cubic double perovskite BiInCs2Cl6 by SevenNet-0+D3(BJ) (machine-learned potential) -> lowest q = 0 optical phonon frequency ν_opt (minus sign if imaginary) -43.58 cm^-1
Ag2Pd2AuSn (space group P1) by MS-B86bl -> formation enthalpy -0.24 eV/atom